First-principles data

Calculations on the Ba2 S2 Se2 Si1 (101) surface [No. 11] with r²SCAN+rVV10 yield a surface energy per unit area of 0.46 J/m2.
Calculations on the Ba3 La4 O9 (01-15) surface [No. 146] with r²SCAN yield a surface energy per unit area of 0.76 J/m2.
Calculations on the Al1 Cu1 O8 S2 (112) surface [No. 12] with r²SCAN yield a surface energy per unit area of 0.40 J/m2.
Calculations on the (130) surface of ZnTiNb2O8 [C2/c] with r²SCAN yield a surface energy per unit area of 0.91 J/m2.
Calculations on the Co1 Ga3 (111) surface [No. 136] (treated as non-magnetic) with r²SCAN yield a surface energy per unit area of 1.06 J/m2.
With r²SCAN, we obtain for the ordered Mg0.8Cd0.2Te (11-21) surface [No. 156] a surface energy per unit area of 0.38 J/m2.
Calculations on the (10-2) surface of BiTeSe4 [P2/m] with r²SCAN+D3 (remark: perhaps lowered by a distortion) yield a surface energy per unit area of 0.24 J/m2.
With r²SCAN, we obtain for the Cs1 Cu4 S3 (001) surface [No. 123] a surface energy per unit area of 0.33 J/m2.
Calculations on the As3 Ga5 Te3 (010) surface [No. 25] with r²SCAN+rVV10 yield a surface energy per unit area of 0.55 J/m2.
With r²SCAN+rVV10, we obtain for the Ge1 K3 Te3 (100) surface [No. 15] a surface energy per unit area of 0.32 J/m2.
Calculations on the Cr3 Fe1 Mn2 O8 (01-12) surface [No. 166] with r²SCAN+U (remark: may be polar) yield a surface energy per unit area of 1.65 J/m2.
With r²SCAN, we obtain for the (100) surface of La3Ga5O12 [Ia-3d] (remark: may be polar) a surface energy per unit area of 1.74 J/m2.
Calculations on the Co1 Nd1 Si2 (110) surface [No. 63] (treated as non-magnetic) with r²SCAN yield a surface energy per unit area of 1.54 J/m2.
With r²SCAN, we obtain for the Al4 Fe3 Tc2 (0001) surface [No. 164] a surface energy per unit area of 2.01 J/m2.
Calculations on the ordered ZnTe0.5S0.5 (320) surface [No. 33] with r²SCAN+rVV10 yield a surface energy per unit area of 0.47 J/m2.
Calculations on the As1 H1 K2 (110) surface [No. 63] with r²SCAN yield a surface energy per unit area of 0.22 J/m2.
Calculations on the Cu2 Ge1 S3 Se1 Zn1 (001) surface [No. 8] with r²SCAN+rVV10 (remark: may be polar) yield a surface energy per unit area of 1.23 J/m2.
With r²SCAN, we obtain for the (001) surface of LaOsGe3 [I4mm] a surface energy per unit area of 1.23 J/m2.
With r²SCAN+rVV10, we obtain for the (010) surface of LiZnCl3 [Cmc21] a surface energy per unit area of 0.10 J/m2.
With GGA-PBEsol, we obtain for the (110) surface of Heusler Ni2NbGa [Fm-3m] (no spin) a surface energy per unit area of 2.08 J/m2.
With r²SCAN, we obtain for the Ir2 Mo1 (210) surface [No. 62] a surface energy per unit area of 3.18 J/m2.
With r²SCAN+rVV10, we obtain for the Ag1 Ga1 Ge2 Se6 (110) surface [No. 9] a surface energy per unit area of 0.39 J/m2.
With r²SCAN, we obtain for the Al7 Cu2 Y3 (01-15) surface [No. 166] a surface energy per unit area of 1.50 J/m2.
Calculations on the A15 Mo3Sn (100) surface [No. 223] with r²SCAN+rVV10 yield a surface energy per unit area of 2.42 J/m2.